Simulation summary

| crystal | system | theory | remark | result |
|---|---|---|---|---|
| SiO2/Si(110) | Si atom (bonded to 4 Si at 2.34 to 2.35 Å; 2.6 Å from the defect's centre; 6.5 Å into the Si from the interface) at interstitial H (charge -1; 8.2 Å into the Si from the interface) in a stack | HSE06 ΔSCF | atoms' shifts narrowly missed their lab check; one small model of the interface; the frozen core made Si's shifts 12% too large in test molecules | Si 2p core-level shift relative to the mean binding energy inside defect-free Si -0.53 eV |
| SiO2 on the polar faces of 4H-SiC | Si atom (bonded to 4 C at 1.81 to 1.92 Å; bonded to the added C; 3.0 Å into the 4H-SiC from the interface at the Si face (0001) of 4H-SiC) at interstitial C (charge -1; spin moment 1 μB; 3.1 Å into the 4H-SiC from the interface at the Si face (0001) of 4H-SiC) in a stack | HSE06 ΔSCF | atoms' shifts narrowly missed their lab check; one small model of the interface; the mean of any spin-split line; the frozen core made Si's shifts 12% too large in test molecules | Si 2p binding energy shift with respect to the same atom without the defect -0.64 eV |